Relaxed structures from a DFT study of these cases:
- a 2-atom Ti cluster on Pt(111)
- a single Ti adatom on Pt(111)
- a 3-atom Ti cluster on Pt(111)
- a 4-atom Ti cluster on Pt(111)
- a 5-atom Ti cluster on Pt(111)
- a 6-atom Ti cluster on Pt(111)

They can include metastable forms and reference structures, such as a clean host or a free molecule. Learned potentials proposed many of the starting structures, and made any amorphous part.

A slab (Pt64Ti4, net moment 4 μB), relaxed in RPBE with the first 32 atoms held:
68
Lattice="11.2939 0 0 5.6469 9.7808 0 0 0 25.7336" pbc="T T F"
Pt 1.412 0.815 2.034
Pt 4.235 0.815 2.034
Pt 7.059 0.815 2.034
Pt 9.883 0.815 2.034
Pt 2.824 3.26 2.034
Pt 5.647 3.26 2.034
Pt 8.471 3.26 2.034
Pt 11.294 3.26 2.034
Pt 4.235 5.705 2.034
Pt 7.059 5.705 2.034
Pt 9.883 5.705 2.034
Pt 12.706 5.705 2.034
Pt 5.647 8.15 2.034
Pt 8.471 8.15 2.034
Pt 11.294 8.15 2.034
Pt 14.117 8.15 2.034
Pt 2.824 1.631 4.339
Pt 5.647 1.631 4.339
Pt 8.471 1.631 4.339
Pt 11.294 1.631 4.339
Pt 4.235 4.076 4.339
Pt 7.059 4.076 4.339
Pt 9.883 4.076 4.339
Pt 12.706 4.076 4.339
Pt 5.647 6.521 4.339
Pt 8.471 6.521 4.339
Pt 11.294 6.521 4.339
Pt 14.117 6.521 4.339
Pt 7.059 8.966 4.339
Pt 9.883 8.966 4.339
Pt 12.706 8.966 4.339
Pt 15.529 8.966 4.339
Pt 2.823 0 6.627
Pt 7.054 2.443 6.615
Pt 9.886 2.443 6.615
Pt 1.415 2.452 6.629
Pt 4.231 2.452 6.629
Pt 8.47 4.896 6.615
Pt 7.051 7.336 6.629
Pt 9.889 7.336 6.629
Pt 5.643 9.775 6.628
Pt 11.297 9.775 6.629
Pt 5.63 4.9 6.652
Pt 11.309 4.9 6.652
Pt 14.117 4.896 6.663
Pt 12.71 7.333 6.664
Pt 15.523 7.333 6.664
Pt 14.117 9.762 6.653
Pt 8.469 3.26 8.948
Pt 1.409 0.816 8.967
Pt 4.235 0.816 8.968
Pt 7.047 0.849 8.971
Pt 9.891 0.849 8.971
Pt 2.822 3.146 9.023
Pt 5.669 3.234 8.971
Pt 11.269 3.235 8.971
Pt 7.091 5.698 8.971
Pt 9.847 5.698 8.971
Pt 8.469 8.149 8.968
Pt 5.744 8.208 9.023
Pt 11.193 8.208 9.023
Pt 4.314 5.659 9.057
Pt 12.624 5.659 9.056
Pt 14.116 8.243 9.057
Ti 2.821 4.785 10.864
Ti 4.325 7.388 10.863
Ti 12.612 7.388 10.864
Ti 14.114 6.519 12.967

A slab (Pt64Ti4, net moment 3.6 μB), relaxed in PBEsol with the first 32 atoms held:
68
Lattice="11.0829 0 0 5.5415 9.5981 0 0 0 25.2529" pbc="T T F"
Pt 1.386 0.799 1.996
Pt 4.156 0.799 1.996
Pt 6.927 0.799 1.996
Pt 9.698 0.799 1.996
Pt 2.771 3.199 1.996
Pt 5.542 3.199 1.996
Pt 8.312 3.199 1.996
Pt 11.083 3.199 1.996
Pt 4.156 5.599 1.996
Pt 6.927 5.599 1.996
Pt 9.698 5.599 1.996
Pt 12.469 5.599 1.996
Pt 5.542 7.998 1.996
Pt 8.312 7.998 1.996
Pt 11.083 7.998 1.996
Pt 13.853 7.998 1.996
Pt 2.771 1.6 4.258
Pt 5.542 1.6 4.258
Pt 8.312 1.6 4.258
Pt 11.083 1.6 4.258
Pt 4.156 4 4.258
Pt 6.927 4 4.258
Pt 9.698 4 4.258
Pt 12.469 4 4.258
Pt 5.542 6.399 4.258
Pt 8.312 6.399 4.258
Pt 11.083 6.399 4.258
Pt 13.853 6.399 4.258
Pt 6.927 8.799 4.258
Pt 9.698 8.799 4.258
Pt 12.469 8.799 4.258
Pt 15.239 8.799 4.258
Pt 2.771 0.001 6.505
Pt 4.155 2.405 6.505
Pt 6.924 2.399 6.496
Pt 9.7 2.399 6.496
Pt 12.47 2.405 6.505
Pt 5.529 4.807 6.527
Pt 8.312 4.803 6.496
Pt 11.095 4.807 6.527
Pt 13.854 4.804 6.536
Pt 6.922 7.198 6.505
Pt 9.703 7.198 6.505
Pt 12.472 7.197 6.536
Pt 15.235 7.197 6.536
Pt 11.087 9.595 6.505
Pt 13.854 9.585 6.527
Pt 16.621 9.595 6.505
Pt 1.385 0.801 8.793
Pt 4.157 0.801 8.793
Pt 6.918 0.828 8.8
Pt 9.706 0.828 8.8
Pt 2.771 3.098 8.833
Pt 5.561 3.179 8.8
Pt 8.312 3.2 8.779
Pt 11.063 3.179 8.8
Pt 6.955 5.593 8.8
Pt 9.669 5.593 8.8
Pt 8.312 7.998 8.793
Pt 5.63 8.05 8.833
Pt 10.994 8.05 8.833
Pt 4.224 5.561 8.874
Pt 12.4 5.56 8.874
Pt 13.854 8.077 8.874
Ti 2.77 4.691 10.676
Ti 4.25 7.253 10.676
Ti 12.374 7.253 10.676
Ti 13.852 6.399 12.684

A slab (Pt64Ti5, net moment 1.9 μB), relaxed in r2SCAN+rVV10 with the first 32 atoms held:
69
Lattice="11.1036 0 0 5.5518 9.616 0 0 0 25.3" pbc="T T F"
Pt 1.388 0.801 2
Pt 4.164 0.801 2
Pt 6.94 0.801 2
Pt 9.716 0.801 2
Pt 2.776 3.205 2
Pt 5.552 3.205 2
Pt 8.328 3.205 2
Pt 11.104 3.205 2
Pt 4.164 5.609 2
Pt 6.94 5.609 2
Pt 9.716 5.609 2
Pt 12.492 5.609 2
Pt 5.552 8.013 2
Pt 8.328 8.013 2
Pt 11.104 8.013 2
Pt 13.879 8.013 2
Pt 2.776 1.603 4.266
Pt 5.552 1.603 4.266
Pt 8.328 1.603 4.266
Pt 11.104 1.603 4.266
Pt 4.164 4.007 4.266
Pt 6.94 4.007 4.266
Pt 9.716 4.007 4.266
Pt 12.492 4.007 4.266
Pt 5.552 6.411 4.266
Pt 8.328 6.411 4.266
Pt 11.104 6.411 4.266
Pt 13.879 6.411 4.266
Pt 6.94 8.815 4.266
Pt 9.716 8.815 4.266
Pt 12.492 8.815 4.266
Pt 15.267 8.815 4.266
Pt 2.76 0.017 6.545
Pt 4.141 2.409 6.544
Pt 6.939 2.4 6.526
Pt 5.553 4.8 6.517
Pt 8.335 4.803 6.517
Pt 6.947 7.215 6.517
Pt 9.718 7.215 6.526
Pt 15.264 7.212 6.533
Pt 11.107 9.614 6.516
Pt 11.104 0.007 6.551
Pt 9.715 2.402 6.553
Pt 12.479 2.41 6.578
Pt 11.104 4.808 6.553
Pt 13.872 4.802 6.551
Pt 12.502 7.208 6.556
Pt 13.888 9.607 6.556
Pt 4.217 0.771 8.832
Pt 5.542 3.176 8.849
Pt 4.271 5.626 8.835
Pt 6.939 5.607 8.849
Pt 5.588 7.904 8.832
Pt 9.643 0.736 8.89
Pt 6.918 0.787 8.87
Pt 11.085 3.212 8.913
Pt 8.202 3.263 8.867
Pt 9.6 5.691 8.865
Pt 12.503 5.7 8.893
Pt 8.345 8.038 8.851
Pt 11.104 8.039 8.867
Pt 1.465 0.766 8.953
Pt 2.846 3.158 8.954
Pt 13.879 8.009 8.956
Ti 2.932 4.914 10.603
Ti 5.546 9.419 10.599
Ti 9.407 2.431 10.682
Ti 10.91 5.045 10.683
Ti 12.36 2.479 10.911

A slab (Pt64Ti5, net moment 3.4 μB), relaxed in r2SCAN+rVV10 with the first 32 atoms held:
69
Lattice="11.1036 0 0 5.5518 9.616 0 0 0 25.3" pbc="T T F"
Pt 1.388 0.801 2
Pt 4.164 0.801 2
Pt 6.94 0.801 2
Pt 9.716 0.801 2
Pt 2.776 3.205 2
Pt 5.552 3.205 2
Pt 8.328 3.205 2
Pt 11.104 3.205 2
Pt 4.164 5.609 2
Pt 6.94 5.609 2
Pt 9.716 5.609 2
Pt 12.492 5.609 2
Pt 5.552 8.013 2
Pt 8.328 8.013 2
Pt 11.104 8.013 2
Pt 13.879 8.013 2
Pt 2.776 1.603 4.266
Pt 5.552 1.603 4.266
Pt 8.328 1.603 4.266
Pt 11.104 1.603 4.266
Pt 4.164 4.007 4.266
Pt 6.94 4.007 4.266
Pt 9.716 4.007 4.266
Pt 12.492 4.007 4.266
Pt 5.552 6.411 4.266
Pt 8.328 6.411 4.266
Pt 11.104 6.411 4.266
Pt 13.879 6.411 4.266
Pt 6.94 8.815 4.266
Pt 9.716 8.815 4.266
Pt 12.492 8.815 4.266
Pt 15.267 8.815 4.266
Pt 0.012 0 6.531
Pt 5.534 0.009 6.52
Pt 8.323 0.008 6.513
Pt 4.16 2.409 6.543
Pt 6.948 2.416 6.544
Pt 9.719 2.405 6.545
Pt 2.78 4.795 6.531
Pt 5.559 4.81 6.539
Pt 11.102 4.803 6.545
Pt 6.941 7.202 6.539
Pt 9.708 7.197 6.545
Pt 12.481 7.211 6.513
Pt 15.261 7.214 6.512
Pt 8.32 9.614 6.543
Pt 1.4 2.395 6.55
Pt 8.327 4.807 6.555
Pt 9.683 0.685 8.848
Pt 6.899 0.785 8.829
Pt 11.157 3.171 8.837
Pt 4.171 5.652 8.845
Pt 12.573 5.691 8.848
Pt 5.515 7.98 8.845
Pt 13.854 8.025 8.822
Pt 11.094 8.053 8.829
Pt 1.356 0.653 8.92
Pt 4.137 0.813 8.882
Pt 5.546 3.2 8.858
Pt 8.249 3.179 8.902
Pt 2.885 3.302 8.919
Pt 6.849 5.658 8.918
Pt 9.697 5.685 8.904
Pt 8.325 8.015 8.859
Ti 1.721 2.209 10.595
Ti 9.692 2.263 10.692
Ti 8.265 4.838 10.717
Ti 11.213 4.893 10.692
Ti 10.162 3.741 12.731

A slab (Pt64Ti5, net moment 0.4 μB), relaxed in r2SCAN+rVV10 with the first 32 atoms held:
69
Lattice="11.1036 0 0 5.5518 9.616 0 0 0 25.3" pbc="T T F"
Pt 1.388 0.801 2
Pt 4.164 0.801 2
Pt 6.94 0.801 2
Pt 9.716 0.801 2
Pt 2.776 3.205 2
Pt 5.552 3.205 2
Pt 8.328 3.205 2
Pt 11.104 3.205 2
Pt 4.164 5.609 2
Pt 6.94 5.609 2
Pt 9.716 5.609 2
Pt 12.492 5.609 2
Pt 5.552 8.013 2
Pt 8.328 8.013 2
Pt 11.104 8.013 2
Pt 13.879 8.013 2
Pt 2.776 1.603 4.266
Pt 5.552 1.603 4.266
Pt 8.328 1.603 4.266
Pt 11.104 1.603 4.266
Pt 4.164 4.007 4.266
Pt 6.94 4.007 4.266
Pt 9.716 4.007 4.266
Pt 12.492 4.007 4.266
Pt 5.552 6.411 4.266
Pt 8.328 6.411 4.266
Pt 11.104 6.411 4.266
Pt 13.879 6.411 4.266
Pt 6.94 8.815 4.266
Pt 9.716 8.815 4.266
Pt 12.492 8.815 4.266
Pt 15.267 8.815 4.266
Pt 5.577 0.009 6.544
Pt 1.385 2.397 6.521
Pt 4.181 2.42 6.547
Pt 9.701 2.393 6.545
Pt 11.063 4.83 6.531
Pt 13.881 4.828 6.512
Pt 4.178 7.214 6.525
Pt 12.491 7.226 6.505
Pt 8.329 0.029 6.581
Pt 11.096 0.002 6.565
Pt 6.955 2.403 6.576
Pt 5.592 4.82 6.556
Pt 8.325 4.82 6.604
Pt 6.955 7.204 6.563
Pt 9.688 7.205 6.555
Pt 8.345 9.598 6.554
Ti 8.314 8.017 8.607
Pt 4.199 0.814 8.838
Pt 2.636 3.308 8.817
Pt 11.047 3.258 8.786
Pt 12.478 5.623 8.819
Pt 11.113 7.887 8.804
Pt 13.882 8.014 8.817
Pt 1.44 0.872 8.871
Pt 5.699 3.282 8.872
Pt 8.376 3.252 8.883
Pt 4.159 5.577 8.861
Pt 5.531 7.889 8.86
Pt 7.009 0.836 9.048
Pt 9.71 0.838 8.995
Pt 9.72 5.649 9.117
Pt 6.956 5.678 9.16
Ti 4.109 2.707 10.453
Ti 11.072 9.291 10.601
Ti 5.76 9.406 10.577
Ti 8.374 6.557 10.897
Pt 8.424 9.093 10.909

A slab (Pt64Ti5, net moment 0.5 μB), relaxed in RPBE with the first 32 atoms held:
69
Lattice="11.2939 0 0 5.6469 9.7808 0 0 0 25.7336" pbc="T T F"
Pt 1.412 0.815 2.034
Pt 4.235 0.815 2.034
Pt 7.059 0.815 2.034
Pt 9.883 0.815 2.034
Pt 2.824 3.26 2.034
Pt 5.647 3.26 2.034
Pt 8.471 3.26 2.034
Pt 11.294 3.26 2.034
Pt 4.235 5.705 2.034
Pt 7.059 5.705 2.034
Pt 9.883 5.705 2.034
Pt 12.706 5.705 2.034
Pt 5.647 8.15 2.034
Pt 8.471 8.15 2.034
Pt 11.294 8.15 2.034
Pt 14.117 8.15 2.034
Pt 2.824 1.631 4.339
Pt 5.647 1.631 4.339
Pt 8.471 1.631 4.339
Pt 11.294 1.631 4.339
Pt 4.235 4.076 4.339
Pt 7.059 4.076 4.339
Pt 9.883 4.076 4.339
Pt 12.706 4.076 4.339
Pt 5.647 6.521 4.339
Pt 8.471 6.521 4.339
Pt 11.294 6.521 4.339
Pt 14.117 6.521 4.339
Pt 7.059 8.966 4.339
Pt 9.883 8.966 4.339
Pt 12.706 8.966 4.339
Pt 15.529 8.966 4.339
Pt 5.651 -0.001 6.616
Pt 7.065 2.446 6.639
Pt 5.65 4.883 6.628
Pt 8.483 4.884 6.632
Pt 4.237 7.335 6.644
Pt 7.068 7.338 6.628
Pt 9.885 7.332 6.639
Pt 0.006 0.006 6.663
Pt 2.808 0.017 6.657
Pt 9.885 2.443 6.657
Pt 12.701 2.449 6.678
Pt 4.214 2.453 6.657
Pt 2.821 4.883 6.663
Pt 11.297 4.89 6.656
Pt 12.717 7.328 6.657
Pt 14.131 9.776 6.657
Pt 9.802 0.747 9.037
Pt 4.296 0.782 8.971
Pt 7.036 0.802 9
Pt 5.647 3.232 8.994
Pt 8.355 3.314 9.048
Pt 11.29 3.263 9.018
Pt 4.352 5.723 8.997
Pt 7.068 5.701 8.988
Pt 9.777 5.782 9.047
Pt 12.721 5.81 9.037
Pt 5.691 8.042 8.996
Pt 8.495 8.169 8.995
Pt 11.294 8.18 8.999
Pt 1.504 0.788 9.129
Pt 2.896 3.199 9.131
Pt 14.117 8.15 9.07
Ti 2.968 4.983 10.762
Ti 5.65 9.611 10.762
Ti 9.635 2.453 10.857
Ti 11.159 5.099 10.857
Ti 12.469 2.584 11.098

A slab (Pt64Ti5), relaxed in PBEsol with the first 32 atoms held:
69
Lattice="11.0829 0 0 5.5415 9.5981 0 0 0 25.2529" pbc="T T F"
Pt 1.386 0.799 1.996
Pt 4.156 0.799 1.996
Pt 6.927 0.799 1.996
Pt 9.698 0.799 1.996
Pt 2.771 3.199 1.996
Pt 5.542 3.199 1.996
Pt 8.312 3.199 1.996
Pt 11.083 3.199 1.996
Pt 4.156 5.599 1.996
Pt 6.927 5.599 1.996
Pt 9.698 5.599 1.996
Pt 12.469 5.599 1.996
Pt 5.542 7.998 1.996
Pt 8.312 7.998 1.996
Pt 11.083 7.998 1.996
Pt 13.853 7.998 1.996
Pt 2.771 1.6 4.258
Pt 5.542 1.6 4.258
Pt 8.312 1.6 4.258
Pt 11.083 1.6 4.258
Pt 4.156 4 4.258
Pt 6.927 4 4.258
Pt 9.698 4 4.258
Pt 12.469 4 4.258
Pt 5.542 6.399 4.258
Pt 8.312 6.399 4.258
Pt 11.083 6.399 4.258
Pt 13.853 6.399 4.258
Pt 6.927 8.799 4.258
Pt 9.698 8.799 4.258
Pt 12.469 8.799 4.258
Pt 15.239 8.799 4.258
Pt 0.006 0.005 6.535
Pt 2.759 0.013 6.532
Pt 5.544 -0.001 6.496
Pt 4.139 2.405 6.532
Pt 6.93 2.4 6.516
Pt 9.696 2.397 6.528
Pt 12.467 2.401 6.548
Pt 2.77 4.793 6.535
Pt 5.545 4.791 6.505
Pt 8.322 4.794 6.507
Pt 11.084 4.803 6.528
Pt 4.157 7.198 6.516
Pt 6.936 7.201 6.505
Pt 9.699 7.197 6.516
Pt 12.477 7.195 6.531
Pt 13.862 9.592 6.531
Pt 4.208 0.771 8.8
Pt 6.906 0.789 8.826
Pt 5.54 3.175 8.823
Pt 11.074 3.204 8.829
Pt 4.26 5.615 8.812
Pt 6.934 5.595 8.812
Pt 5.579 7.901 8.812
Pt 8.332 8.014 8.823
Pt 11.082 8.024 8.825
Pt 9.626 0.743 8.852
Pt 1.465 0.776 8.937
Pt 2.833 3.146 8.938
Pt 8.206 3.25 8.864
Pt 9.6 5.667 8.863
Pt 12.479 5.689 8.851
Pt 13.854 7.997 8.89
Ti 2.917 4.901 10.573
Ti 5.535 9.42 10.573
Ti 9.443 2.402 10.669
Ti 10.95 5.016 10.669
Ti 12.227 2.54 10.869

A slab (Pt64Ti5, net moment 3 μB), relaxed in RPBE with the first 32 atoms held:
69
Lattice="11.2939 0 0 5.6469 9.7808 0 0 0 25.7336" pbc="T T F"
Pt 1.412 0.815 2.034
Pt 4.235 0.815 2.034
Pt 7.059 0.815 2.034
Pt 9.883 0.815 2.034
Pt 2.824 3.26 2.034
Pt 5.647 3.26 2.034
Pt 8.471 3.26 2.034
Pt 11.294 3.26 2.034
Pt 4.235 5.705 2.034
Pt 7.059 5.705 2.034
Pt 9.883 5.705 2.034
Pt 12.706 5.705 2.034
Pt 5.647 8.15 2.034
Pt 8.471 8.15 2.034
Pt 11.294 8.15 2.034
Pt 14.117 8.15 2.034
Pt 2.824 1.631 4.339
Pt 5.647 1.631 4.339
Pt 8.471 1.631 4.339
Pt 11.294 1.631 4.339
Pt 4.235 4.076 4.339
Pt 7.059 4.076 4.339
Pt 9.883 4.076 4.339
Pt 12.706 4.076 4.339
Pt 5.647 6.521 4.339
Pt 8.471 6.521 4.339
Pt 11.294 6.521 4.339
Pt 14.117 6.521 4.339
Pt 7.059 8.966 4.339
Pt 9.883 8.966 4.339
Pt 12.706 8.966 4.339
Pt 15.529 8.966 4.339
Pt 0.013 0.003 6.64
Pt 5.629 0.011 6.625
Pt 8.467 0.01 6.621
Pt 2.828 4.878 6.641
Pt 5.658 4.893 6.648
Pt 7.062 7.325 6.648
Pt 12.695 7.334 6.621
Pt 15.525 7.338 6.619
Pt 2.816 0.001 6.651
Pt 1.424 2.438 6.656
Pt 9.886 2.448 6.652
Pt 4.231 2.452 6.651
Pt 7.07 2.46 6.654
Pt 8.473 4.889 6.666
Pt 11.294 4.886 6.652
Pt 9.875 7.319 6.654
Pt 9.85 0.698 9.006
Pt 4.208 0.831 9.025
Pt 7.016 0.798 8.97
Pt 11.348 3.229 8.981
Pt 5.641 3.257 9.001
Pt 4.248 5.752 8.988
Pt 12.791 5.792 9.006
Pt 5.613 8.117 8.988
Pt 8.47 8.157 9.001
Pt 11.287 8.196 8.97
Pt 14.096 8.163 8.963
Pt 1.381 0.663 9.079
Pt 8.39 3.228 9.061
Pt 2.94 3.363 9.079
Pt 6.972 5.755 9.084
Pt 9.869 5.791 9.061
Ti 1.728 2.262 10.757
Ti 9.875 2.312 10.867
Ti 8.431 4.912 10.887
Ti 11.405 4.963 10.866
Ti 10.316 3.822 12.931

A slab (Pt64Ti5, net moment 2.7 μB), relaxed in PBEsol with the first 32 atoms held:
69
Lattice="11.0829 0 0 5.5415 9.5981 0 0 0 25.2529" pbc="T T F"
Pt 1.386 0.799 1.996
Pt 4.156 0.799 1.996
Pt 6.927 0.799 1.996
Pt 9.698 0.799 1.996
Pt 2.771 3.199 1.996
Pt 5.542 3.199 1.996
Pt 8.312 3.199 1.996
Pt 11.083 3.199 1.996
Pt 4.156 5.599 1.996
Pt 6.927 5.599 1.996
Pt 9.698 5.599 1.996
Pt 12.469 5.599 1.996
Pt 5.542 7.998 1.996
Pt 8.312 7.998 1.996
Pt 11.083 7.998 1.996
Pt 13.853 7.998 1.996
Pt 2.771 1.6 4.258
Pt 5.542 1.6 4.258
Pt 8.312 1.6 4.258
Pt 11.083 1.6 4.258
Pt 4.156 4 4.258
Pt 6.927 4 4.258
Pt 9.698 4 4.258
Pt 12.469 4 4.258
Pt 5.542 6.399 4.258
Pt 8.312 6.399 4.258
Pt 11.083 6.399 4.258
Pt 13.853 6.399 4.258
Pt 6.927 8.799 4.258
Pt 9.698 8.799 4.258
Pt 12.469 8.799 4.258
Pt 15.239 8.799 4.258
Pt 0.013 0.001 6.514
Pt 2.765 0.001 6.526
Pt 5.527 0.009 6.505
Pt 8.309 0.007 6.498
Pt 1.398 2.393 6.535
Pt 4.154 2.405 6.526
Pt 6.936 2.41 6.527
Pt 9.7 2.402 6.525
Pt 2.777 4.788 6.514
Pt 5.551 4.801 6.522
Pt 8.314 4.799 6.539
Pt 11.083 4.797 6.525
Pt 6.931 7.19 6.522
Pt 9.694 7.187 6.527
Pt 12.461 7.199 6.498
Pt 15.236 7.201 6.497
Pt 9.671 0.695 8.82
Pt 4.138 0.811 8.842
Pt 6.893 0.784 8.802
Pt 5.539 3.197 8.825
Pt 11.119 3.179 8.809
Pt 4.168 5.638 8.809
Pt 12.546 5.676 8.82
Pt 5.514 7.97 8.809
Pt 8.313 8.003 8.825
Pt 11.081 8.037 8.802
Pt 13.838 8.008 8.79
Pt 1.361 0.669 8.89
Pt 8.242 3.17 8.877
Pt 2.873 3.288 8.89
Pt 6.849 5.644 8.886
Pt 9.689 5.675 8.877
Ti 1.676 2.232 10.576
Ti 9.684 2.261 10.683
Ti 8.27 4.824 10.69
Ti 11.196 4.881 10.683
Ti 10.138 3.747 12.646

A slab (Pt64Ti6, net moment 1.8 μB), relaxed in r2SCAN+rVV10 with the first 32 atoms held:
70
Lattice="11.1036 0 0 5.5518 9.616 0 0 0 25.3" pbc="T T F"
Pt 1.388 0.801 2
Pt 4.164 0.801 2
Pt 6.94 0.801 2
Pt 9.716 0.801 2
Pt 2.776 3.205 2
Pt 5.552 3.205 2
Pt 8.328 3.205 2
Pt 11.104 3.205 2
Pt 4.164 5.609 2
Pt 6.94 5.609 2
Pt 9.716 5.609 2
Pt 12.492 5.609 2
Pt 5.552 8.013 2
Pt 8.328 8.013 2
Pt 11.104 8.013 2
Pt 13.879 8.013 2
Pt 2.776 1.603 4.266
Pt 5.552 1.603 4.266
Pt 8.328 1.603 4.266
Pt 11.104 1.603 4.266
Pt 4.164 4.007 4.266
Pt 6.94 4.007 4.266
Pt 9.716 4.007 4.266
Pt 12.492 4.007 4.266
Pt 5.552 6.411 4.266
Pt 8.328 6.411 4.266
Pt 11.104 6.411 4.266
Pt 13.879 6.411 4.266
Pt 6.94 8.815 4.266
Pt 9.716 8.815 4.266
Pt 12.492 8.815 4.266
Pt 15.267 8.815 4.266
Pt 0.01 0 6.544
Pt 5.563 0.002 6.512
Pt 11.1 4.804 6.54
Pt 4.181 7.204 6.548
Pt 12.482 7.216 6.519
Pt 13.878 9.603 6.515
Pt 2.769 0.017 6.562
Pt 1.395 2.403 6.571
Pt 4.157 2.416 6.55
Pt 6.936 2.422 6.55
Pt 9.735 2.402 6.559
Pt 5.55 4.806 6.557
Pt 8.328 4.806 6.557
Pt 13.868 4.793 6.565
Pt 6.941 7.215 6.559
Pt 9.698 7.202 6.552
Pt 9.622 0.639 8.84
Pt 4.347 0.802 8.825
Pt 6.978 0.787 8.859
Pt 8.365 3.194 8.873
Pt 4.15 5.58 8.869
Pt 6.945 5.607 8.948
Pt 12.4 5.755 8.852
Pt 11.087 8.046 8.866
Pt 13.849 7.975 8.867
Pt 8.311 8.062 8.885
Pt 1.148 0.869 9.006
Pt 2.827 2.962 9.049
Pt 5.531 3.201 8.976
Pt 11.277 3.367 8.964
Pt 9.723 5.596 8.966
Pt 5.555 8.027 8.96
Ti 2.834 0.26 10.496
Ti 9.906 2.251 10.485
Ti 13.693 4.768 10.509
Ti 6.951 3.827 10.805
Ti 5.409 6.512 10.809
Ti 8.487 6.518 10.808

A slab (Pt64Ti6, net moment 4 μB), relaxed in r2SCAN+rVV10 with the first 32 atoms held:
70
Lattice="11.1036 0 0 5.5518 9.616 0 0 0 25.3" pbc="T T F"
Pt 1.388 0.801 2
Pt 4.164 0.801 2
Pt 6.94 0.801 2
Pt 9.716 0.801 2
Pt 2.776 3.205 2
Pt 5.552 3.205 2
Pt 8.328 3.205 2
Pt 11.104 3.205 2
Pt 4.164 5.609 2
Pt 6.94 5.609 2
Pt 9.716 5.609 2
Pt 12.492 5.609 2
Pt 5.552 8.013 2
Pt 8.328 8.013 2
Pt 11.104 8.013 2
Pt 13.879 8.013 2
Pt 2.776 1.603 4.266
Pt 5.552 1.603 4.266
Pt 8.328 1.603 4.266
Pt 11.104 1.603 4.266
Pt 4.164 4.007 4.266
Pt 6.94 4.007 4.266
Pt 9.716 4.007 4.266
Pt 12.492 4.007 4.266
Pt 5.552 6.411 4.266
Pt 8.328 6.411 4.266
Pt 11.104 6.411 4.266
Pt 13.879 6.411 4.266
Pt 6.94 8.815 4.266
Pt 9.716 8.815 4.266
Pt 12.492 8.815 4.266
Pt 15.267 8.815 4.266
Pt 0.017 0.007 6.519
Pt 2.774 0.005 6.534
Pt 5.549 0.006 6.514
Pt 6.935 2.415 6.549
Pt 9.712 2.405 6.536
Pt 5.563 4.812 6.546
Pt 8.327 4.808 6.538
Pt 4.17 7.216 6.523
Pt 6.951 7.208 6.536
Pt 9.719 7.198 6.543
Pt 12.493 7.197 6.536
Pt 13.879 9.615 6.521
Pt 1.399 2.404 6.552
Pt 4.157 2.421 6.565
Pt 2.784 4.799 6.555
Pt 11.105 4.804 6.557
Pt 9.713 0.667 8.839
Pt 4.195 0.785 8.847
Pt 11.076 3.165 8.846
Pt 4.266 5.692 8.845
Pt 13.866 8.018 8.85
Pt 11.108 8.056 8.831
Pt 1.399 0.697 8.93
Pt 6.936 0.79 8.859
Pt 5.534 3.202 8.915
Pt 8.222 3.208 8.877
Pt 6.898 5.687 8.928
Pt 9.663 5.694 8.918
Pt 12.503 5.686 8.896
Pt 5.578 8.021 8.853
Pt 8.351 8.046 8.853
Pt 2.827 3.154 8.966
Ti 2.958 4.928 10.591
Ti 9.495 2.155 10.702
Ti 1.313 2.215 10.772
Ti 8.207 4.785 10.754
Ti 11.043 4.782 10.794
Ti 10.327 3.487 12.749

A slab (Pt64Ti6), relaxed in r2SCAN+rVV10 with the first 32 atoms held:
70
Lattice="11.1036 0 0 5.5518 9.616 0 0 0 25.3" pbc="T T F"
Pt 1.388 0.801 2
Pt 4.164 0.801 2
Pt 6.94 0.801 2
Pt 9.716 0.801 2
Pt 2.776 3.205 2
Pt 5.552 3.205 2
Pt 8.328 3.205 2
Pt 11.104 3.205 2
Pt 4.164 5.609 2
Pt 6.94 5.609 2
Pt 9.716 5.609 2
Pt 12.492 5.609 2
Pt 5.552 8.013 2
Pt 8.328 8.013 2
Pt 11.104 8.013 2
Pt 13.879 8.013 2
Pt 2.776 1.603 4.266
Pt 5.552 1.603 4.266
Pt 8.328 1.603 4.266
Pt 11.104 1.603 4.266
Pt 4.164 4.007 4.266
Pt 6.94 4.007 4.266
Pt 9.716 4.007 4.266
Pt 12.492 4.007 4.266
Pt 5.552 6.411 4.266
Pt 8.328 6.411 4.266
Pt 11.104 6.411 4.266
Pt 13.879 6.411 4.266
Pt 6.94 8.815 4.266
Pt 9.716 8.815 4.266
Pt 12.492 8.815 4.266
Pt 15.267 8.815 4.266
Pt 11.088 0.017 6.541
Pt 1.415 2.418 6.527
Pt 4.179 2.4 6.513
Pt 6.973 2.385 6.544
Pt 5.546 4.841 6.534
Pt 8.314 4.79 6.541
Pt 11.111 4.806 6.527
Pt 13.882 4.833 6.547
Pt 6.935 7.219 6.529
Pt 9.733 7.208 6.537
Pt 8.348 9.606 6.519
Pt 9.717 2.388 6.595
Pt 15.227 7.247 6.552
Pt 12.517 7.251 6.602
Pt 11.16 9.572 6.583
Pt 8.369 0.018 6.673
Ti 6.928 0.852 8.592
Ti 9.956 0.83 8.741
Ti 11.003 7.774 8.67
Pt 1.383 0.81 8.8
Pt 4.218 0.787 8.804
Pt 2.777 3.228 8.836
Pt 5.646 3.172 8.752
Pt 11.143 3.183 8.821
Pt 9.74 5.585 8.815
Pt 4.105 5.714 8.84
Pt 8.34 8.026 8.849
Pt 5.433 8.079 8.805
Pt 6.945 5.699 8.888
Pt 12.493 5.694 8.853
Pt 8.433 3.074 8.983
Pt 13.72 8.187 9.234
Ti 6.896 4.221 10.688
Pt 7.566 1.414 10.939
Ti 5.101 1.655 10.908
Pt 10.191 8.684 10.914
Pt 4.461 4.01 10.98
Ti 12.535 8.656 11.241
